Calculated properties

Q: What does r²SCAN give for SrCu3 (space group R-3m)?
A: The a is 4.176 angstrom and the unit-cell edge length c is 15.74 angstrom.

Task: estimate the rev-vdW-DF2 result for 9R-BaRuO3 (space group R-3m).
Answer: D(E) averaged from about 0.4 eV below to about 0.4 eV above E_F 0.600 states/eV per atom

Q: What does PBEsol+DMFT give for a Fe-on-vanadium substitution (Fe(V)) in D022 VPd3 (space group I4/mmm, no. 139) (1-in-8 replacement)?
A: The max. long-lived d moment (PM state) is 2.894 Bohr magnetons and the largest instantaneous d-electron local moment is 3.006 Bohr magnetons.

Q: What does rVV10 give for a tetragonal UCuSb2(101) slab (space group P4/nmm, no. 129) (film 11.7 angstroms in thickness)?
A: The E_vac − E_F is 4.55 eV.